First-principles data

1. bare TiN(100), reaction C2H5S2* → C2H4 + HS* + S* at a full inhibitor layer of 1,2-ethanedithiol (bound by ethanedithiol → C2H5S2* + ½ H2; 3.4 per nm²), 1.78 nm² cell: transition-state theory on optB88-vdW//r²SCAN+rVV10 (remark: r2SCAN+rVV10 missed its lab check on layers' densities and losses; a structure isn't fully relaxed; other bonds change too; the products may lie far above their lowest places; the reference surface relaxed to a lower form; with estimated vibrations) common logarithm of the rate coefficient for the reverse process (per second) at 250 °C 1.7
2. amorphous SiO2 with 4.1×10¹⁴ OH/cm², reaction C4H7O2* + H2 → nPrCOOH + H* at a full inhibitor layer of butanoic acid (bound by nPrCOOH + OH* → C4H7O2* + H2O; 3.4 per nm²), A = 1.45 nm², P = 10 Pa: transition-state theory on r²SCAN+rVV10 (remark: this method missed its lab check on layers' densities and losses; one patch of a glass that a learned potential made; the slab has a lower form) EA (Arrhenius) for volatile product desorption at 250 °C 0.75 eV, log10 of the frequency factor for desorption of the gaseous product in s⁻¹ at 250 °C 17.6, log10(k_des/s⁻¹) of the gaseous product at 250 °C 10.3
3. amorphous Si3N4 with 4.3 NH2 and 4.3 NH per nm², reaction N-H* + Hf(NMe2)4 → N-Hf(NMe2)3* + HNMe2 (Hf(NMe2)4 = tetrakis(dimethylamido)hafnium) at a full inhibitor layer of benzoic acid (bound by PhCOOH + NH2* → C7H5O2* + NH3; 4.3 per nm²), less one molecule per cell,, 1.16 nm² cell: HSE06-D3(BJ)//r²SCAN+rVV10 (remark: not checked against measurements; its edge-sharing tetrahedra may be unusually reactive; one patch of a glass that a learned potential made; the slab has a lower form) energy of the adsorbed products relative to the separated reactants 2.59 eV, overall energy change of reaction from isolated reactants to isolated products 0.85 eV
4. clean (111) face of CoSi2 exposing a Si-Co-Si triple layer, reaction HfCl4 → HfCl3* + Cl* at a full inhibitor layer of aniline (bound by aniline → C6H6N* + H*; 3.6 per nm²), less one molecule per cell,, surface cell area 1.10 nm²: r²SCAN+rVV10 (remark: an unconfirmed saddle) Bader charge of the reacting Hf atom at the transition state 2.35 e, Bader charge of the reacting Cl atom at the transition state -0.66 e
5. clean W(110), reaction Hf(MeCp)2Me2 → Hf(MeCp)Me2* + MeCp* (Hf(MeCp)2Me2 = dimethylbis(methylcyclopentadienyl)hafnium) at a full inhibitor layer of acetic acid (bound by AcOH → C2H3O2* + ½ H2; 7.4 per nm²), A = 1.48 nm², P = 10 Pa: transition-state theory on rev-vdW-DF2//r²SCAN+rVV10 (remark: not checked against measurements; a surface atom is drawn up, over an unknown barrier; from a constrained structure, not a true saddle; its electronic state is in doubt; the inhibitors move aside, over an unknown barrier; with estimated vibrations) common logarithm of the forward reaction rate coefficient (per second, from the adsorbed state) at 250 °C -77.8
6. amorphous HfO2 with 6.7×10¹⁴ OH/cm², reaction O-H* + InCp → O-In* + CpH (InCp = (cyclopentadienyl)indium) at a full inhibitor layer of (dimethylamino)trimethylsilane (bound by SiMe3(NMe2) + H* → SiC3H9* + C2H7N; 2.5 per nm²), less one molecule per cell,, A = 1.19 nm², P = 10 Pa: transition-state theory on HSE06-D3(BJ)//r²SCAN+rVV10 (remark: not checked against measurements; one patch of a glass that a learned potential made; with estimated vibrations) log₁₀ of the net reaction rate per surface site (s⁻¹) at 150 °C, side reactions ignored 1.3, log₁₀ of the net reaction rate per surface site (s⁻¹) at 250 °C, side reactions ignored 1.1, log₁₀ of the net reaction rate per surface site (s⁻¹) at 350 °C, side reactions ignored 1.1
7. clean Ru(0001), reaction C4H7O2* + H2 → nPrCOOH + H* at a full inhibitor layer of butanoic acid (bound by nPrCOOH → C4H7O2* + ½ H2; 6.3 per nm²), A = 1.57 nm², P = 10 Pa: transition-state theory on optB88-vdW//r²SCAN+rVV10 (remark: r2SCAN+rVV10 missed its lab check on layers' densities and losses) log₁₀ of the net reaction rate per surface site (s⁻¹) at 150 °C, side reactions ignored -9.6, log₁₀ of the net reaction rate per surface site (s⁻¹) at 250 °C, side reactions ignored -5.8, log₁₀ of the net reaction rate per surface site (s⁻¹) at 350 °C, side reactions ignored -3.4, log₁₀ of the net reaction rate per surface site (s⁻¹) at 450 °C, side reactions ignored -2.2
8. a-MoO3 with 4.1 OH/nm² (Mo native oxide model), bis(ethylcyclopentadienyl)ruthenium adsorbed on a full inhibitor layer of 3-hexyne (bound by hexyne + H* → C6H11*; 2.7 per nm²), surface cell area 1.46 nm²: transition-state theory on HSE06-D3(BJ)//r²SCAN+rVV10 (remark: not checked against measurements; one patch of a glass that a learned potential made; with estimated vibrations) Arrhenius E_des for intact molecular desorption at 250 °C 0.57 eV, log10(k_des/s⁻¹) for molecular desorption at 150 °C 11.4, log10(k_des/s⁻¹) for molecular desorption at 250 °C 12.7
9. clean Cu(111), reaction Si(OH)(OtBu)3 → C12H27O4Si* + H* (by O-H scission; Si(OH)(OtBu)3 = tris(tert-butoxy)(hydroxy)silane), surface cell area 1.48 nm²: optB88-vdW//r²SCAN+rVV10 (remark: r2SCAN+rVV10 missed its lab check on barriers) surface reaction barrier starting from the adsorbed state 1.01 eV, saddle-point energy relative to the isolated reactants -0.22 eV
10. Cu2O(100) with 5.6 bridging OH per nm² (a model of copper's native oxide), carrying the product of O-H* + Ru(EtCp)(NC4H4) → O-Ru(EtCp)* + pyrrole, reaction Ru(EtCp)* + H2 → RuH* + EtCpH, A = 1.43 nm², P = 10 Pa: transition-state theory on rev-vdW-DF2//r²SCAN+rVV10 (remark: not checked against measurements; a spin crossing wasn't calculated; the precursor's own reaction is doubtful; the product can fall back, so it assumes a further step that takes 1 s; with estimated vibrations) log₁₀ of the net reaction rate per surface site (s⁻¹) at 150 °C, side reactions ignored -15.0, log₁₀ of the net reaction rate per surface site (s⁻¹) at 250 °C, side reactions ignored -14.3, log₁₀ of the net reaction rate per surface site (s⁻¹) at 350 °C, side reactions ignored -13.6, log₁₀ of the net reaction rate per surface site (s⁻¹) at 450 °C, side reactions ignored -11.0
11. amorphous Al2O3 with 7.2 OH per nm², reaction acetone → acetone* (bound by its C and its O, with one of the surface's OH pulled off it and onto the C in the product's settled form), 1.11 nm² cell: rev-vdW-DF2//r²SCAN+rVV10 (remark: not checked against measurements; one patch of a glass that a learned potential made; the slab has a lower form) energy change from isolated reactants to adsorbed products, surface annealed -0.70 eV
12. amorphous WO3 with 4.1 OH per nm² (a model of tungsten's native oxide), reaction MoCl5 → MoCl4* + Cl* at a full inhibitor layer of trimethoxy(propyl)silane (bound by Si(nPr)(OMe)3 + H* → SiC5H13O2* + CH4O; 2.0 per nm²), 1.46 nm² cell: r²SCAN+rVV10 (remark: not checked against measurements; one patch of a glass that a learned potential made) energy of the adsorbed products relative to the separated reactants -0.48 eV
13. clean Pt(111), reaction C4H7O* → C3H7* + CO* at a full inhibitor layer of butanal (bound by butanal → C4H7O* + ½ H2; 5.4 per nm²), surface cell area 1.67 nm²: optB88-vdW//r²SCAN+rVV10 (remark: r2SCAN+rVV10 missed its lab check on layers' densities and losses; the reference surface relaxed to a lower form) barrier height 1.74 eV
14. Co native oxide surface model: wurtzite CoO(0001), 5.7 OH/nm², all bridging, reaction [C4H9O3P]* + Ru(tmm)(CO)3 → [C4H9O3P]Ru(tmm)(CO)2* + CO (Ru(tmm)(CO)3 = tricarbonyl(trimethylenemethane)ruthenium) at a full inhibitor layer of butylphosphonic acid (bound by BuPO3H2 → PC4H10O3* + H*; 2.8 per nm²), less one molecule per cell,, A = 1.40 nm², P = 10 Pa: transition-state theory on optB88-vdW//r²SCAN+rVV10 (remark: not checked against measurements; an unconfirmed saddle; this method nearly closes the oxide's gap; with estimated vibrations) common logarithm of the forward reaction rate coefficient (per second, from the adsorbed state) at 250 °C -4.7
15. hydroxylated wurtzite ZnO(0001), with 5.6 bridging OH per nm², reaction O-H* + HfCl4 → O-HfCl3* + HCl at a full inhibitor layer of aniline (bound by aniline + OH* → C6H6N* + H2O; 4.9 per nm²), less one molecule per cell,, 1.44 nm² cell: rev-vdW-DF2//r²SCAN+rVV10 (remark: not checked against measurements; other bonds change too; the polar slab has an unscreened field; the reference layer relaxed to a lower form) overall energy change of reaction from isolated reactants to isolated products 0.75 eV
16. disordered RuO2/Ru(0001) with 3.8 OH nm⁻², a stand-in for ruthenium's native oxide, reaction O-H* + HfCp2Cl2 → O-Hf(C5H5)2Cl* + HCl (HfCp2Cl2 = dichlorobis(cyclopentadienyl)hafnium), A = 1.57 nm², P = 10 Pa: transition-state theory on rev-vdW-DF2//r²SCAN+rVV10 (remark: this method missed its lab check on sticking probabilities; a lower path may exist; its electronic state is in doubt; one patch of a glass that a learned potential made) common logarithm of the rate coefficient for the reverse process (per second) at 250 °C 9.8, log10 of the reaction probability per impingement at T = 250 °C -0.3
17. Si0.5Ge0.5(100) whose mixed Si-Ge dimers bear OH on Si and H on Ge, on alternating sides of the row, reaction Ge-H* + RuO4 → Ge-(RuO4·H)*, A = 1.22 nm², P = 10 Pa: transition-state theory on r²SCAN+rVV10 (remark: this method missed its lab check on sticking probabilities; a lower, reacted state exists; an electron probably moves on adsorption; its electronic state is in doubt; one random arrangement of the alloy) Arrhenius activation energy at 250 °C, relative to the adsorbed state 0.14 eV, log10 of the prefactor of the reaction from the adsorbed state in s⁻¹ at 250 °C 12.0, common logarithm of the forward reaction rate coefficient (per second, from the adsorbed state) at 250 °C 10.7
18. clean Ta(110), reaction SiMe3(NMe2) → C5H14NSi* + H* (by C-H scission; SiMe3(NMe2) = (dimethylamino)trimethylsilane), surface cell area 1.23 nm²: r²SCAN+rVV10 (remark: not checked against measurements) energy change from isolated reactants to adsorbed products, surface annealed -2.93 eV
19. clean Rh(111), MoCl5 adsorbed on a full inhibitor layer of butanethiol (bound by BuSH → C4H9S* + ½ H2; 7.0 per nm²), A = 0.99 nm², P = 10 Pa: transition-state theory on r²SCAN+rVV10 (remark: not checked against measurements; r2SCAN+rVV10's magnetism here may be an artefact; the adsorbed precursor is ionized, so this holds only at about one per cell; with estimated vibrations) log10 of the equilibrium site occupancy (fraction of sites) by the intact molecule at 400 °C, neglecting reactions -5.4
20. (OH + H)/Si(100)-(2×1) (1 OH and 1 H per dimer, all OH on the same side of the row), reaction O-H* + MoCl5 → O-MoCl4* + HCl at a full inhibitor layer of (dimethylamino)trimethylsilane (bound by SiMe3(NMe2) + H* → SiC3H9* + C2H7N; 3.4 per nm²), less one molecule per cell,, surface cell area 1.18 nm²: rev-vdW-DF2//r²SCAN+rVV10 (remark: not checked against measurements; an electron may have moved between the precursor and the surface; its electronic state is in doubt) surface reaction barrier starting from the adsorbed state 1.42 eV
21. hydroxylated monoclinic ZrO2(-111), with 4.5 bridging OH per nm², MoCl5 adsorbed on a full inhibitor layer of ethanol (bound by EtOH + OH* → C2H5O* + H2O; 4.5 per nm²), less one molecule per cell,, 1.33 nm² cell: transition-state theory on optB88-vdW//r²SCAN+rVV10 (remark: not checked against measurements; with estimated vibrations) Arrhenius E_des for intact molecular desorption at 400 °C 1.65 eV, log10(k_des/s⁻¹) for molecular desorption at 250 °C 1.9, log10(k_des/s⁻¹) for molecular desorption at 400 °C 5.4, log10(k_des/s⁻¹) for molecular desorption at 550 °C 7.7